Calculated properties

formula  case  theory  remark  mean distance from Si to 2 Si neighbours (for the defect's Si, 64-site cell, one k-point) [Å]
Si  interstitial Si, charge 0, Cs but nearly C2v symmetry  HSE06 at r2SCAN's lattice  the structure may be metastable in r2SCAN  2.348